Computed values

Q: What does ωB97M-V/SMD//B3LYP-D4 with no outer waters give for aqueous [SeO4]²⁻ (tetrahedral, singlet)?
A: The IAO charge on Se is 2.48 e and the mean IAO partial charge per oxo oxygen is -1.12 e.

Q: What does HSE06-D3(BJ)//r²SCAN+rVV10 give for the reaction SiHCl3(g) → SiHCl2* + Cl* (dissociative adsorption) at the two atoms of the upper terrace's last dimer (bare Si and bare Si) on 2×1-reconstructed Si(001) with rebonded SB steps, otherwise H-terminated (A = 4.73 nm² per surface cell) (remark: not checked against measurements; a bare dimer is flat rather than buckled in some state)?
A: The adsorption energy prior to reaction, negative for binding is -0.50 eV and the overall reaction energy, from the separated reactants to the product is -2.53 eV.

Q: What does PBEsol ΔSCF on r²SCAN+rVV10 geometries give for a C atom (bonded to H and 2 C; one of 3 alike) of intact adsorbed MgCp2 on Ru(0001), with a quarter layer of O in hcp hollows (2×2) (coverage 0.99 per nm²) (remark: not checked against measurements; partly dissociated, with a bond stretched by over 18%)?
A: The core-level C 1s binding-energy shift (relative to C bonded to H, 2 C and Mg in gaseous MgCp2, after adding the adsorbate-free surface's work function) is -1.02 eV.

Task: estimate the rev-vdW-DF2 result for the band of the Si-O stretch of OH bonded to Si (mixed with the bend of OH bonded to Si; motion of the slab's own bonds; 4 modes per cell) at the reacting site before the step O-H* + InMe3 → O-InMe2* + CH4 on Q³ α-cristobalite SiO2(101) surface (4.9 SiOH nm⁻²) (in-plane cell area of 1.6 nm²) (remark: not checked against measurements).
Answer: surface-normal component of the infrared intensity per cell 320 km/mol

Q: What does RPBE give for In at the Mo/α-Al2O3 coincidence phase boundary, (110) plane of Mo against the Al-terminated (0001) plane of α-Al2O3 (interfacial solute density of one atom per 0.77 nm², 11:4 surface cells in coincidence at 7.1°, Al2O3 side strained by 2.4% and -3.9%) (remark: not checked against measurements; an idealized interface, with no sites tried inside the Al2O3; the cell's two interfaces act on each other across the thin layer)?
A: The impurity segregation energy from substitutional solution in bulk molybdenum, energetically most favourable site (negative if bound) is -1.10 eV.

Task: estimate the HSE06 hybrid DFT result for Sn on Hf's site next to a vacancy of O in monoclinic HfO2 (P21/c) (on the O site with 3 Hf neighbours at a mean 2.08 Å, net spin 0 μB at charge +2 and 1 μB at charge +1, in a metastable form at charge +2) (remark: one charge is never the lowest (negative U); the host also self-traps holes; such barriers missed their lab check, and real ones can be far lower).
Answer: classical h⁺ capture barrier (CCD curve crossing, q_initial = +1) 0.62 eV and hole capture barrier from Marcus theory (initial charge state +1) 0.51 eV

Q: What does r²SCAN on r²SCAN+rVV10 geometries give for a surface Cu atom (bonded to 9 Cu, and to C and Al of the adsorbate; 0.2 Å above the adsorbate-free surface's top heavy atom) beside intact adsorbed AlMe3 on clean Cu(111) (adsorption density 1.14 nm⁻²)?
A: The Bader effective charge of copper in the ground state is 0.02 e and the q_Bader(Cu) with the core hole (hole charge included) is 0.56 e.

Q: What does PBE0-D3(BJ)//ωB97X-D3(BJ) give for the gas-phase dissociative electron attachment e⁻ + HfCl3(OPh) → HfCl3 + OPh⁻ (remark: not checked against measurements)?
A: The reaction threshold energy from thermochemistry at 0 K is 2.32 eV.

Q: What does RPBE + a Boltzmann size-effect model give for GeRh3Y2 (R-3m) (orientation-averaged, single crystal, diffuse surface scattering (p = 0)) (remark: not checked against measurements; its bulk resistivity comes from a calculation that missed its lab check)?
A: The ρ_film (5 nm, 295 K) is 53.6 uOhm cm, the ρ_film (10 nm, 295 K) is 44.3 uOhm cm, the ρ_film (20 nm, 295 K) is 39.6 uOhm cm and the ρ_film (50 nm, 295 K) is 36.9 uOhm cm.

Q: What does RPBE on rescaled rev-vdW-DF2 geometries give for O in place of one Zr atom 4.3 Å below the Si-terminated ZrSi2(021) surface (axes c < a < b, O relaxes off the site) (remark: the same calculation in rev-vdW-DF2 missed its lab check on pure metals)?
A: The O-for-Zr substitutional energy with μ(O) = E(H2O, gas) − E(H2, gas) and μ(Zr) = E(solid Zr) per atom is 4.31 eV and the energy of segregation from the corresponding site 4.6 Å deep to this site (negative if favorable) is -0.18 eV.

Q: What does ωB97M-V//ωB97X-D3(BJ) give for the reactant complex of the gas-phase protolysis Al(CH3)2Cl + N2H4 → Al(NH2NH)(CH3)Cl + CH4 (singlet) (remark: not checked against measurements)?
A: The ΔH(298 K) relative to separated reactants is -121.5 kJ mol⁻¹.

Q: What does scalar-relativistic LDA give for a pair of neutral Cr and W atoms in vacuum (energies in the center-of-mass system, collision at zero impact parameter, lowest state found) (remark: not checked against measurements)?
A: The distance of closest approach at 300 eV is 0.833 Å, the distance of closest approach at 1000 eV is 0.629 Å and the distance of closest approach at 3000 eV is 0.4537 Å.

Q: What does B2GP-PLYP-D3(BJ)//ωB97X-D3(BJ) give for dissociative ionization of gaseous RuF2(NH2) by electron impact to give RuF2 + NH2⁺ + 2 e⁻ (remark: not checked against measurements; a ground state's spin is unsure)?
A: The reaction threshold energy from thermochemistry at 0 K is 13.18 eV.

Task: estimate the PBEsol on HSE06 geometries result for B_C in 4H-silicon carbide (P63mc) (4H polytype, charge +1, spin 1, on the quasi-cubic site of C, about Cs symmetry, nucleus: Si with 4 C at 1.88 to 1.90 Å, 3.21 Å from the atom with the most spin) (remark: the ground state is unsure).
Answer: net spin within the atom's Voronoi cell 0.009 electrons

Task: estimate the LAK on r²SCAN geometries result for an O atom (bonded to 2 In, 1 Ga and 1 Zn; 2.70 Å from the defect) at an O vacancy holding two H (charge 0; as two H on metals; the missing O was bonded to 2 In and 1 Ga; nearest metals Ga at 1.8 Å, In at 2.3 Å, In at 2.4 Å, Ga at 3.2 Å and Ga at 3.4 Å) in InGaZnO4 in a low-density amorphous state at 5.24 g/cm³ (remark: such values missed their lab check; a learned potential made the glass).
Answer: nuclear quadrupole coupling constant C_Q of ¹⁷O 2.54 MHz

Q: What does ωB97X-D3(BJ) give for the product complex of the gas-phase ligand exchange TiF4 + Al(CH3)2Cl → TiClF3 + Al(CH3)2F (singlet)?
A: The ΔS(298 K, 1 bar) relative to separated reactants is -167.6 J/(mol K), the internuclear distance R(F–Al) of the additional bond between the two reactant fragments is 1.83 Å, the F-Al Mayer bond order (extra bond between the reactants) is 0.54 and the sum of Hirshfeld atomic charges Σq over the fragment from reactant 1 is -0.10 e.

Q: What does LAK on r²SCAN geometries give for zinc-blende SiC (3C, F-43m) with 3.12% In substitution on the Si sublattice (1.5×10²¹ dopants/cm³) (periodic neutral impurities, r2SCAN lattice of the undoped host, spin-orbit coupling neglected) (remark: not checked against measurements; its carriers are neither clearly free nor bound)?
A: The total magnetic moment per dopant is 0.88 Bohr magnetons, the spin magnetic moment at the In site is 0.07 Bohr magnetons and the mag. moment on the atoms bonded to In is 0.24 Bohr magnetons.

Task: estimate the HSE06 on r²SCAN geometries result for a Ga atom (bonded to 4 O; 2.80 Å from the defect) at an O vacancy holding one H (charge +1; as H on metal; the missing O was bonded to 1 In and 2 Ga; nearest metals Ga at 1.7 Å, In at 2.2 Å, Ga at 2.8 Å, In at 3.4 Å and Ga at 3.6 Å) in amorphous In-Ga oxide (In:Ga = 1:1) (remark: such values missed their lab check; a learned potential made the glass; includes a lasting rearrangement of the glass).
Answer: ⁷¹Ga QCC (C_Q) -28.8 MHz

Task: estimate the ωB97M-V//ωB97X-D3(BJ) result for gaseous nBuSH (name: 1-butanethiol) (remark: not checked against measurements; the ion is at best metastable).
Answer: electron affinity (adiabatic, anion in loosely held pieces) -0.61 eV

Q: What does ωB97M-V//ωB97X-D3(BJ) give for the gas-phase ligand exchange VOCl3 + AlH3 → VH(O)Cl2 + AlH2Cl (remark: not checked against measurements)?
A: The enthalpy change of the reaction at 298 K is -43.9 kJ mol⁻¹, the reaction free energy ΔG at 100 °C and 1 bar is -54.7 kJ mol⁻¹, the reaction free energy ΔG at 200 °C and 1 bar is -57.6 kJ mol⁻¹, the reaction free energy ΔG at 300 °C and 1 bar is -60.4 kJ mol⁻¹ and the reaction free energy ΔG at 400 °C and 1 bar is -63.3 kJ mol⁻¹.

Q: What does r2SCAN meta-GGA give for monoclinic (P21/c) HfO2 with Al on 12.5% of the cation sites and compensating vacancies on 3.12% of the O sites, with the dopants filling adjacent cation planes in turn, normal to the polar phase's c axis (stress-free, Hf28Al4O62 cell) (remark: not checked against measurements)?
A: The shortest pseudocubic lattice parameter is 5.080 Å, the pseudocubic lattice parameter b_pc, with a_pc ≤ b_pc ≤ c_pc is 5.117 Å and the length of the longest pseudocubic cell edge is 5.311 Å.

Q: What does GGA-PBEsol give for Al,V-codoped polar orthorhombic HfO2 (Pca2₁) with 3.12% Al and 3.12% V on the cation sites (stress-free, one Hf30AlVO64 SQS, monodomain, 1 = long axis, 3 = polarization direction with fluorite as the nonpolar reference) (remark: not checked against measurements)?
A: The elastic stiffness C44 is 79 GPa, the elastic stiffness C55 is 77 GPa and the elastic stiffness C66 is 113 GPa.

Task: estimate the TASK on r²SCAN geometries result for SnO2 (P42/mnm) with Cl on 3.12% of the O sites (1.7×10²¹ cm⁻³) (periodic array of neutral dopants, at the undoped r2SCAN lattice, site symmetry mm2, no spin-orbit coupling) (remark: the same calculation in HSE06 missed its lab check; another form is close in energy, and other methods may prefer it).
Answer: c-axis optical effective mass of the undoped host at the same electron density in the rigid-band approximation 0.406 mₑ and m_opt,⊥c (undoped host, RBA, matched electron concentration) 0.490 mₑ

Task: estimate the transition-state theory with Eckart tunneling on r²SCAN-D4//ωB97X-D3(BJ) result for the gas-phase oxidative addition Ru(CH3)Cp(CO) + NH3 → RuH(CH3)(NH2)Cp(CO) (remark: the same calculation in ωB97M-V missed its lab check on rates; may be far slower at low pressure).
Answer: log₁₀ of the rate coefficient in cm³ molecule⁻¹ s⁻¹ at 100 °C in the high-pressure limit -17.2, log₁₀ of the rate coefficient in cm³ molecule⁻¹ s⁻¹ at 200 °C in the high-pressure limit -16.5, log₁₀ of the rate coefficient in cm³ molecule⁻¹ s⁻¹ at 300 °C in the high-pressure limit -16.1 and log₁₀ of the rate coefficient in cm³ molecule⁻¹ s⁻¹ at 400 °C in the high-pressure limit -15.7